{"formula": "Ni2Fe7", "case": "slab model of the (0001) surface, about 7 Å thick ({111} on the underlying cubic axes), with Mn for the outermost Fe", "xc": "optPBE-vdW", "work function φ [eV]": 3.84}
{"formula": "WGeSi", "sg": "Fmm2", "case": "point defect As_Si (site 2 of 3), 1 in 12", "xc": "DFT (PBEsol)", "remark": "doubtful: it relaxed to a cell whose proportions differ from the given one's by over 8%", "substitutional energy [eV]": 0.94}